Computed values

- KLi2F3 in I4/mmm: AFQMC cohesive energy 4.243 eV/atom
- Nb<sub>2</sub>MnRu in #225: DFT-LDA formation energy -0.13 eV per atom
- MnFe2Pt in R-3m: DFT (PBEsol) (remark: not the ground state) volume 12.9 Å³ per atom
- MgCd<sub>2</sub>S<sub>3</sub> in #156, +3.6% biaxial (0001) strain at constant perpendicular cell length: PET-OMAD-S (machine-learned potential) energy relative to the unstrained cell 24.14 meV/atom, mean in-plane stress, positive in tension 4.193 GPa
- V<sub>3</sub>In in #223, at the lattice parameters of Ta<sub>3</sub>In: HSE12s theoretical band gap 0.00 eV; vs observed: unstrained V3In (phase not stated): band gap 0 eV (a metal, no gap)
- AgZn2InSe4 in I-42m: HSE06 hybrid DFT formation energy -0.70 eV per atom
- HgAlGaSe<sub>2</sub> in #12: SevenNet-0 (machine-learned potential) (remark: doubtful: it relaxed to a cell whose proportions differ from the given one's by over 8%) highest zone-centre vibration of the computed cell 364.0 cm⁻¹
- Ga<sub>5</sub>Sb<sub>3</sub>Te<sub>3</sub> in #25: PET-OMat-S (machine-learned potential) formation energy -0.22 eV per atom
- AgGa<sub>3</sub>As<sub>2</sub>Se<sub>2</sub> in #115, +2.4% (110) biaxial strain: HSE06 hybrid DFT lowest optical phonon at the zone centre (negative if imaginary) 35.76 cm⁻¹
- CaMgSe<sub>2</sub> in #160: DFT (PBEsol) elastic constant C13 26.76 GPa, elastic constant C33 133.3 GPa, elastic constant C44 28.12 GPa, Poisson's ratio (Hill average) 0.261, longitudinal speed of sound in a polycrystal 4.976 km/s, transverse speed of sound in a polycrystal 2.831 km/s
- BiRhI6 in C2: rMGGAC theoretical smallest direct gap 1.730 eV
- Pd2PtAl in P4/mmm: DFT-LDA density of states within about 0.2 eV of the Fermi level 0.466 states/eV per atom, mean Fermi velocity 6.762 10⁵ m/s